Formula & Space group & Functional & Volume per atom [Å^3/atom] \\
\hline
Mg2SiGe2 & R3m & DFT (PBEsol) & 24.3 \\